{"compound": "Ti substituting for Mo at the (112)[1-10] symmetric tilt grain boundary in C11b MoSi2", "system": "1.22 solute atoms per nm²", "method": "r2SCAN meta-GGA", "minimum Ti–Si separation [Å]": 2.57, "Bader charge on the titanium solute [e]": 1.31, "extra boundary-normal displacement of the grains compared with the clean boundary (positive = expansion) [Å]": 0.02}